gaseous In(CF3), name: (trifluoromethyl)indium by binary-encounter-Bethe (BEB) theory on G0W0 levels//ωB97X-D3(BJ) (remark: not checked against measurements) => electron-impact ionisation rate coefficient for Maxwellian electrons at kT = 2 eV 2.4e-16 m³/s, electron-impact ionisation rate coefficient for Maxwellian electrons at kT = 3 eV 1.7e-15 m³/s, electron-impact ionisation rate coefficient for Maxwellian electrons at kT = 5 eV 1e-14 m³/s, electron-impact ionisation rate coefficient for Maxwellian electrons at kT = 10 eV 5.3e-14 m³/s
gaseous Rh(NH3), name: amminerhodium by binary-encounter-Bethe (BEB) theory on Hartree-Fock orbitals with an ωB97M-V threshold (remark: not checked against measurements) => electron-impact ionisation rate coefficient for Maxwellian electrons at kT = 10 eV 1.1e-13 m³/s
gaseous CrO2Cl, name: chlorodioxochromium by binary-encounter-Bethe (BEB) theory on G0W0 levels//ωB97X-D3(BJ) (remark: not checked against measurements) => electron-impact ionisation rate coefficient for Maxwellian electrons at kT = 2 eV 9.8e-17 m³/s, electron-impact ionisation rate coefficient for Maxwellian electrons at kT = 3 eV 1.1e-15 m³/s, electron-impact ionisation rate coefficient for Maxwellian electrons at kT = 5 eV 9.1e-15 m³/s, electron-impact ionisation rate coefficient for Maxwellian electrons at kT = 10 eV 5.5e-14 m³/s
gaseous AlH2(OtBu), name: (tert-butoxo)dihydridoaluminium by binary-encounter-Bethe (BEB) theory on G0W0 levels//ωB97X-D3(BJ) (remark: not checked against measurements) => electron-impact ionisation rate coefficient for Maxwellian electrons at kT = 2 eV 2.9e-16 m³/s, electron-impact ionisation rate coefficient for Maxwellian electrons at kT = 3 eV 2.8e-15 m³/s, electron-impact ionisation rate coefficient for Maxwellian electrons at kT = 5 eV 2e-14 m³/s, electron-impact ionisation rate coefficient for Maxwellian electrons at kT = 10 eV 1.1e-13 m³/s
gaseous SiO, name: silicon monoxide by binary-encounter-Bethe (BEB) theory on G0W0 levels//ωB97X-D3(BJ) (remark: not checked against measurements) => electron-impact ionisation rate coefficient for Maxwellian electrons at kT = 2 eV 8.6e-17 m³/s, electron-impact ionisation rate coefficient for Maxwellian electrons at kT = 3 eV 8.6e-16 m³/s, electron-impact ionisation rate coefficient for Maxwellian electrons at kT = 5 eV 6.2e-15 m³/s, electron-impact ionisation rate coefficient for Maxwellian electrons at kT = 10 eV 3.3e-14 m³/s
gaseous InMe2(NC4H8), name: dimethyl(pyrrolidino)indium by binary-encounter-Bethe (BEB) theory on G0W0 levels//ωB97X-D3(BJ) (remark: not checked against measurements) => electron-impact ionisation rate coefficient for Maxwellian electrons at kT = 2 eV 9.4e-16 m³/s, electron-impact ionisation rate coefficient for Maxwellian electrons at kT = 3 eV 6.3e-15 m³/s, electron-impact ionisation rate coefficient for Maxwellian electrons at kT = 5 eV 3.7e-14 m³/s, electron-impact ionisation rate coefficient for Maxwellian electrons at kT = 10 eV 1.8e-13 m³/s
gaseous ZrCl2I, name: dichloroiodozirconium by binary-encounter-Bethe (BEB) theory on G0W0 levels//ωB97X-D3(BJ) (remark: not checked against measurements) => electron-impact ionisation rate coefficient for Maxwellian electrons at kT = 2 eV 6.8e-16 m³/s, electron-impact ionisation rate coefficient for Maxwellian electrons at kT = 3 eV 5.1e-15 m³/s, electron-impact ionisation rate coefficient for Maxwellian electrons at kT = 5 eV 3e-14 m³/s, electron-impact ionisation rate coefficient for Maxwellian electrons at kT = 10 eV 1.4e-13 m³/s
gaseous TeH(hmds), name: (bis(trimethylsilyl)amido)hydridotellurium by binary-encounter-Bethe (BEB) theory on G0W0 levels//ωB97X-D3(BJ) (remark: not checked against measurements) => electron-impact ionisation rate coefficient for Maxwellian electrons at kT = 2 eV 1.4e-15 m³/s, electron-impact ionisation rate coefficient for Maxwellian electrons at kT = 3 eV 9.4e-15 m³/s, electron-impact ionisation rate coefficient for Maxwellian electrons at kT = 5 eV 5.5e-14 m³/s, electron-impact ionisation rate coefficient for Maxwellian electrons at kT = 10 eV 2.6e-13 m³/s
gaseous YCl3, name: yttrium trichloride by binary-encounter-Bethe (BEB) theory on G0W0 levels//ωB97X-D3(BJ) (remark: not checked against measurements) => electron-impact ionisation rate coefficient for Maxwellian electrons at kT = 2 eV 2.9e-16 m³/s, electron-impact ionisation rate coefficient for Maxwellian electrons at kT = 3 eV 2.9e-15 m³/s, electron-impact ionisation rate coefficient for Maxwellian electrons at kT = 5 eV 2.1e-14 m³/s, electron-impact ionisation rate coefficient for Maxwellian electrons at kT = 10 eV 1.1e-13 m³/s
gaseous Sn(allyl)Cl3, name: (allyl)trichlorotin by binary-encounter-Bethe (BEB) theory on G0W0 levels//ωB97X-D3(BJ) (remark: not checked against measurements) => electron-impact ionisation rate coefficient for Maxwellian electrons at kT = 2 eV 4.1e-16 m³/s, electron-impact ionisation rate coefficient for Maxwellian electrons at kT = 3 eV 3.9e-15 m³/s, electron-impact ionisation rate coefficient for Maxwellian electrons at kT = 5 eV 2.8e-14 m³/s, electron-impact ionisation rate coefficient for Maxwellian electrons at kT = 10 eV 1.5e-13 m³/s
gaseous Ni(MeCp), name: (methylcyclopentadienyl)nickel by binary-encounter-Bethe (BEB) theory on G0W0 levels//ωB97X-D3(BJ) (remark: not checked against measurements) => electron-impact ionisation rate coefficient for Maxwellian electrons at kT = 2 eV 1.2e-15 m³/s, electron-impact ionisation rate coefficient for Maxwellian electrons at kT = 3 eV 6.5e-15 m³/s, electron-impact ionisation rate coefficient for Maxwellian electrons at kT = 5 eV 3.3e-14 m³/s, electron-impact ionisation rate coefficient for Maxwellian electrons at kT = 10 eV 1.5e-13 m³/s
gaseous Y(NH2)(NEtMe)2, name: amidobis(ethylmethylamido)yttrium by binary-encounter-Bethe (BEB) theory on Hartree-Fock orbitals with an ωB97M-V threshold (remark: not checked against measurements) => electron-impact ionisation rate coefficient for Maxwellian electrons at kT = 2 eV 1.2e-15 m³/s, electron-impact ionisation rate coefficient for Maxwellian electrons at kT = 3 eV 7.3e-15 m³/s, electron-impact ionisation rate coefficient for Maxwellian electrons at kT = 5 eV 4.1e-14 m³/s, electron-impact ionisation rate coefficient for Maxwellian electrons at kT = 10 eV 2e-13 m³/s
gaseous TeMe(NEt2), name: (diethylamido)(methyl)tellurium by binary-encounter-Bethe (BEB) theory on G0W0 levels//ωB97X-D3(BJ) (remark: not checked against measurements) => electron-impact ionisation rate coefficient for Maxwellian electrons at kT = 2 eV 1.3e-15 m³/s, electron-impact ionisation rate coefficient for Maxwellian electrons at kT = 3 eV 7.9e-15 m³/s, electron-impact ionisation rate coefficient for Maxwellian electrons at kT = 5 eV 4.1e-14 m³/s, electron-impact ionisation rate coefficient for Maxwellian electrons at kT = 10 eV 1.9e-13 m³/s
gaseous Ta(NMe2), name: (dimethylamido)tantalum by binary-encounter-Bethe (BEB) theory on G0W0 levels//ωB97X-D3(BJ) (remark: not checked against measurements) => electron-impact ionisation rate coefficient for Maxwellian electrons at kT = 2 eV 2.9e-15 m³/s, electron-impact ionisation rate coefficient for Maxwellian electrons at kT = 3 eV 1.2e-14 m³/s, electron-impact ionisation rate coefficient for Maxwellian electrons at kT = 5 eV 4.7e-14 m³/s, electron-impact ionisation rate coefficient for Maxwellian electrons at kT = 10 eV 1.6e-13 m³/s
gaseous SbH2(SH), name: dihydrido(sulfanyl)antimony by binary-encounter-Bethe (BEB) theory on G0W0 levels//ωB97X-D3(BJ) (remark: not checked against measurements) => electron-impact ionisation rate coefficient for Maxwellian electrons at kT = 2 eV 4.8e-16 m³/s, electron-impact ionisation rate coefficient for Maxwellian electrons at kT = 3 eV 3.5e-15 m³/s, electron-impact ionisation rate coefficient for Maxwellian electrons at kT = 5 eV 2e-14 m³/s, electron-impact ionisation rate coefficient for Maxwellian electrons at kT = 10 eV 8.9e-14 m³/s
gaseous SnH3(tBu), name: (tert-butyl)trihydridotin by binary-encounter-Bethe (BEB) theory on G0W0 levels//ωB97X-D3(BJ) (remark: not checked against measurements) => electron-impact ionisation rate coefficient for Maxwellian electrons at kT = 2 eV 4.2e-16 m³/s, electron-impact ionisation rate coefficient for Maxwellian electrons at kT = 3 eV 3.6e-15 m³/s, electron-impact ionisation rate coefficient for Maxwellian electrons at kT = 5 eV 2.4e-14 m³/s, electron-impact ionisation rate coefficient for Maxwellian electrons at kT = 10 eV 1.3e-13 m³/s